Computed values

magnesium zinc sulfide (MgZnS2) (space group P3m1, #156), biaxially strained by +1.2% in the (0001) plane; DD-RSH-CAM; calculated smallest direct gap 4.292 eV
yavapaiite-type BaHfP2O8, uniaxially strained by -1.5% along [001]; optB88-vdW; calculated smallest direct gap 5.196 eV
BaCaPBr (space group R3m, #160), with the lattice vectors of BaCaPCl; AM05; calculated smallest direct gap 1.515 eV
SrCa2SSe2 (space group Immm, #71), under biaxial strain of -3.6% in the (001) plane, other dimensions fixed; DFT-LDA; calculated smallest direct gap 2.353 eV
BeCdZn2S4 (space group Cm); hybrid DFT (HSE06); calculated smallest direct gap 3.232 eV
beta-gallium(III) oxide, uniaxially strained by -2% along [010]; M11-L; calculated smallest direct gap 2.813 eV; vs experimental value: unstrained Ga2O3 (β, C2/m): smallest direct gap = 4.9 eV (ARPES)
Hf2GeN4 (space group P-3m1, #164); HISS; calculated smallest direct gap 1.669 eV
yttrium vanadium selenide (YVSe4) (space group I41/a, #88); hybrid DFT (HSE06); calculated smallest direct gap 0.924 eV